First-principles data

Calculations on the band of the rock of CH3 bonded to O (4 modes per cell) at the reacting site after the step Si-H* + SiPh(OMe)3 → Si-SiPh(OMe)2* + MeOH on dimerized Si(100) slab (2×1 reconstruction, one terminal H per dimer atom) (1.2 nm² supercell) with DFT (PBEsol) (remark: not checked against measurements; the product may have lower forms) yield a per-cell infrared absorption intensity for light polarized normal to the surface of 3.8 km/mol.
With HSE06 on r2SCAN geometries, we obtain for an O atom (bonded to 1 In and 2 Ga; 3.99 Å from the defect) at an O vacancy holding two H (charge +2; as one H on metal and a hydroxyl; the missing O was bonded to 1 In and 2 Ga; nearest metals Ga at 1.9 Å, In at 1.9 Å, Ga at 3.1 Å, Ga at 3.2 Å and Ga at 3.6 Å) in amorphous In-Ga-Zn-O (In:Ga:Zn = 2:3:1) (remark: such values missed their lab check; a learned potential made the glass; includes a lasting rearrangement of the glass) a nuclear quadrupole coupling constant C_Q of ¹⁷O of 5.21 MHz.
Calculations on B at a substitutional site neighboring S at a substitutional site in cubic diamond (C) (most favourable atomic arrangement for each defect charge) with HSE06 hybrid DFT yield a relaxation volume ΔV$_{rel}$ of the +1 charge state, Fermi energy at the valence band edge of 8.7 Å3, a charge-state +1 relaxation volume, Fermi level pinned to the conduction band edge of 9.6 Å3, a strain derivative of the defect formation energy, dE_f/dε, for biaxial tension in the (001) plane, q = +1, E$_F$ at the VBM of -450 meV/%, a lowest slope of formation energy vs. tensile strain among defect orientations, uniaxial stress along [110], charge +1, Fermi level at the valence band maximum of -229 meV/% and a strain coefficient of the formation energy (tension positive) for uniaxial loading along [110] with free lateral relaxation, most positive over orientations, charge +1, Fermi level at E$_V$ of -217 meV/%.
Calculations on a B dopant on an Al site neighboring a native N interstitial in wurtzite AlN (charge +2, Cs symmetry, local vibrational mode: the 2nd highest of 5) with HSE06 at r2SCAN's lattice yield a wave number within the harmonic approximation of 1163 cm^-1.
Calculations on an unsupported 1.04-nm-thick nanosheet with (0001) faces, made of intermetallic Pt$_2$Al$_3$ (space group P$\bar{3}$m1, trigonal) (10 atomic layers, Al termination top and bottom, bulk-truncated d$_{12}$(Al–Pt) = 0.97 Å, 300 K, I ∥ [11$\bar{2}$0], site-projected within atomic spheres) with r2SCAN meta-GGA yield a proportion of the total ballistic conductance G$_{bal}$ in atomic plane 1 from the top (a plane of aluminum) of 4.0 %, a proportion of the total ballistic conductance G$_{bal}$ in atomic plane 2 from the top (a plane of platinum) of 20.3 %, a proportion of the total ballistic conductance G$_{bal}$ in atomic plane 3 from the top (a plane of aluminum) of 3.8 %, a proportion of the total ballistic conductance G$_{bal}$ in atomic plane 4 from the top (a plane of platinum) of 19.4 % and a proportion of the total ballistic conductance G$_{bal}$ in atomic plane 5 from the top (a plane of aluminum) of 2.5 %.
With CCSD(T)//ωB97X-D3(BJ), we obtain for the metathesis reaction AlH(CH$_3$)$_2$ + SiH$_4$ → AlH$_2$(CH$_3$) + SiH$_3$CH$_3$ in the gas phase (remark: not checked against measurements) a 298 K reaction enthalpy of 4.2 kJ/mol.
With DFT (PBEsol), we obtain for the band of the Hf-O stretch of O bonded to Hf and Si (mixed with the Si-O stretch of O bonded to Hf and Si; motion of the slab's own bonds; one mode per cell) at the reacting site after the step O-H* + HfCl4 → O-HfCl3* + HCl on Si0.5Ge0.5(100), with OH on each dimer's Si and H on its Ge, on alternate sides of the row (1.2 nm² cell) (remark: one random arrangement of the alloy; the product may have lower forms) a bond length averaged over the stretching bonds of 1.884 Å.
With harmonic transition-state theory on RPBE//rev-vdW-DF2, we obtain for Si$_3$H$_8$(ads) → SiH$_3$SiH$_2$SiH$_2$(ads) + H(ads) on Me-amd-precovered (3.2 nm⁻²) Co/Si-terminated CoSi(100) (1.56 nm² cell, Me-amd: N,N'-dimethylacetamidinate) (remark: the layer rearranges into a lower form than its reference; the layer has a lower arrangement that the search missed) a log₁₀(k_−1/s⁻¹), reverse step, per site with θ = 1 for each reacting adsorbate, T = 300 °C of 6.7.
With r2SCAN with HSE06 band edges, we obtain for Ca on Al's site in GaAl7N8 (space group Cm) (an ordered alloy, on the 2a site with 4 N neighbours at a mean 1.90 Å) (remark: a further charge may be stable; this method missed its lab check) a max. stable charge state q of 0.00 e and a lower limit of the stable charge states of -1 e.
With transition-state theory on PBEsol with r2SCAN+rVV10's prefactor, we obtain for a single Fe adatom on Rh(100) (remark: the same calculation in r2SCAN+rVV10 missed its lab check on barriers) a hopping rate per path in the easiest direction at 25 °C of 0.0017 s⁻¹, a hopping rate per path in the easiest direction at 100 °C of 2.0 s⁻¹, a hopping rate per path in the easiest direction at 250 °C of 6700 s⁻¹ and a hopping rate per path in the easiest direction at 400 °C of 600000 s⁻¹.
With HSE06 hybrid DFT, we obtain for Mo on Ge's site in rutile GeO2 (space group P42/mnm) (charge 0, spin 1, about D2h symmetry, nucleus: Mo with 6 O at 1.97 to 1.99 Å, part of the defect and with the most spin) (remark: transition-metal guests' couplings missed their lab check; the orbital term is left out, and may be large) a smallest-magnitude principal value of the ⁹⁵Mo hyperfine tensor of 47.2 MHz, a principal value of A(⁹⁵Mo) second largest in magnitude of 88.5 MHz, a largest-magnitude principal value of the ⁹⁵Mo hyperfine tensor of 90.9 MHz and a core-polarization contribution to the isotropic ⁹⁵Mo hyperfine constant of 17.7 MHz.
Calculations on cyclo[CCCHCHCHCH] adsorbed on Si/Ti-terminated C54-TiSi2(131) (axes a < b < c) with rev-vdW-DF2 (remark: this method missed its lab check) yield a ΔE$_f$ [CH$_4$(g)/H$_2$(g) reference] of 5.69 eV.
Calculations on the recoil ejection of HfF from the surface of fluorinated monoclinic HfO2(-111), with 18.3 F per nm², then modified (O replaced by 2 F: 2.3 per nm²) (kick along the outward normal to the group HfF as a whole, which has 4 Hf-F and 1 Hf-O bonds to the surface and whose Hf lies 2.01 Å below the highest atom, 1.31 nm² cell at 0 K) with r2SCAN meta-GGA yield a mean hafnium-fluorine bond length to the surface before the kick of 2.11 Å, a Hf–O internuclear separation for the bond holding it to the surface before the recoil is applied of 1.97 Å, an initial Hf-F bond length within the group of 1.86 Å, a summed Bader atomic charges of the moiety before the momentum kick of 2.09 e, a pre-kick Bader charge of the kicked Hf of 2.73 e and an average Bader charge on the bonded F neighbours prior to recoil of -0.72 e.
With rev-vdW-DF2, we obtain for CH$_3$C(CH$_2$)NC(CH$_2$)NC(CH$_3$)CH$_3$ on the Al/Cu-terminated η2-CuAl(001) surface, with a the longest and b the shortest cell axis a shortest interfacial C–Al bond, adsorbate C to surface Al of 2.10 Å, a shortest interfacial N–Al bond, adsorbate N to surface Al of 1.97 Å, a shortest interfacial C–Cu bond, adsorbate C to surface Cu of 2.20 Å, a longest intra-adsorbate C-C bond length of 1.55 Å and a longest carbon-nitrogen bond length in the adsorbate of 1.48 Å.
Calculations on calcium and niobium co-doped HfO$_2$, monoclinic P21/c polymorph, 6.25% and 12.5% of cation sites respectively (relaxed lattice parameters and positions (zero stress), one Hf$_{26}$Nb$_4$Ca$_2$O$_{64}$ SQS, no configurational averaging) with r2SCAN+rVV10 yield a lattice parameter β of the monoclinic cell of 99.2 ° and a unit-cell volume per cation site of 34.22 Å3.
Calculations on gaseous Si(OtBu) (name: (tert-butoxo)silicon) with G0W0@ωB97X-D3(BJ)//ωB97X-D3(BJ) (remark: not checked against measurements) yield an E$_B$ of occupied level 1 (numbered from the HOMO, degenerate levels grouped) of 6.5 eV, an E$_B$ of occupied level 2 (numbered from the HOMO, degenerate levels grouped) of 10.4 eV, an E$_B$ of occupied level 3 (numbered from the HOMO, degenerate levels grouped) of 11.0 eV, an E$_B$ of occupied level 4 (numbered from the HOMO, degenerate levels grouped) of 11.2 eV, an E$_B$ of occupied level 5 (numbered from the HOMO, degenerate levels grouped) of 11.9 eV and an E$_B$ of occupied level 6 (numbered from the HOMO, degenerate levels grouped) of 12.3 eV.
Calculations on an N atom (bonded to 3 C, and to Ta of the surface) of intact adsorbed NMe3 on clean cubic TaN(100) in a distorted geometry (θ = 0.65 nm⁻²) with r2SCAN+rVV10 (remark: the thin slab distorts; the surface is metastable, as it has a lower form) yield a nitrogen–carbon bond length of 1.48 Å, a N–Ta(surf) bond length of 2.43 Å and a vertical position with respect to the top non-H surface atom prior to adsorption of 1.8 Å.
With PBEsol on HSE06 geometries, we obtain for a Ga dopant on a Hf site neighboring an O vacancy in ordered Hf$_{0.5}$Zr$_{0.5}$O$_2$ (space group Pc, monoclinic) (polar orthorhombic phase, Hf and Zr in alternate (001) planes, charge -2, spin 1/2, on the O site with 2 Hf and 1 Zr at a mean 2.11 Å, about C1 symmetry, nucleus: Zr with 7 O at 2.04 to 2.25 Å, 3.52 Å from the atom with the most spin) (remark: not checked against measurements) a C$_Q$(⁹¹Zr) of -19.7 MHz.
Calculations on the V_Pd–Cl complex in palladium silicide (Pd$_2$Si) (space group P$\bar{6}$2m, hexagonal) (lowest inequivalent Pd site, Cl next to 6 Pd and 5 Si, Si host atoms moved off lattice positions, vacancy formation included, Cl taken from HCl liberating H$_2$, removed Pd from the pure element) with RPBE on rescaled r2SCAN geometries (remark: not checked against measurements) yield a solution energy E$_{sol}$ excluding zero-point energy of 3.52 eV and a ZPE-corrected solution energy (ZPE from r2SCAN) of 3.50 eV.
Calculations on Hf_Ga near the a-HfO$_2$/a-InGaZnO$_4$ interface (1.1 Å into the amorphous InGaZnO4 from interface 1, at a site bonded to 5 O, Fermi level at the VBM of amorphous InGaZnO4, against hcp Hf and α-Ga) with HSE06 hybrid DFT (remark: one site in one model; a hybrid's energy for a metal is a doubtful reference; not checked against measurements) yield an E$_{form}$(q = +1) of -7.22 eV.
Calculations on the SiH$_3$N(CH$_3$)$_2$* → SiH$_2$N(CH$_3$)$_2$* + H* step on Si-terminated CoSi$_2$(111) at an acetylacetonate (acac) precoverage of 3.4 nm⁻² (1.49 nm² cell, acac: acetylacetonate) with RPBE//rev-vdW-DF2 (remark: the surface itself rearranges; the layer rearranges into a lower form than its reference; an adsorbed state may be short-lived; it may split as it lands; the layer has a lower arrangement that the search missed; counts from the reactant's rearranged layer; the top may be too high, as its layer is in a higher form than the reactant's; the reactant is unbound in this method, so this means little) yield an E$_a$ from the adsorbed reactant of 2.96 eV.
With r2SCAN+rVV10, we obtain for the reaction Y-O + NH3 → Y-NH2 + H-O of one molecule with one Y-O bond in amorphous Y2O3 (at one 2.33 Å bond picked for a low product, with the attacked Y bonded to 7 O, and the leaving O to 4 Y at angles of 103°, 132° and 139° to the bond, with the molecule beside it, before it reacts) (remark: a learned potential made the glass; other bonds change too) a distance between the attacked Y and the leaving O of 4.12 Å, an Y(attacked)–N(molecule) distance of 2.80 Å, a distance d(N–H) between the molecule's N and the H being transferred of 1.03 Å and a distance of the transferred hydrogen atom from the leaving oxygen atom of 1.92 Å.
Calculations on the ligand-exchange reaction SiH$_2$(CH$_3$)(N(CH$_3$)$_2$) + Al(CH$_3$)$_3$ → SiH(CH$_3$)$_2$(N(CH$_3$)$_2$) + AlH(CH$_3$)$_2$ in the gas phase with PW6B95-D3(BJ)//ωB97X-D3(BJ) (remark: not checked against measurements) yield a 298 K reaction enthalpy of -2.2 kJ/mol.
With TASK, we obtain for an As vacancy near the heterointerface of In$_{0.5}$Ga$_{0.5}$As grown pseudomorphically on InP(001) (6.6 angstroms inside the In$_{0.5}$Ga$_{0.5}$As from interface 1, at a site with 2 Ga and 2 In bonds) (remark: one site in one model; a metastable level in HSE06; the same calculation in HSE06 missed its lab check) a Fermi level position above the In$_{0.5}$Ga$_{0.5}$As VBM where the stable charge state changes between +1 and 0 of 0.68 eV.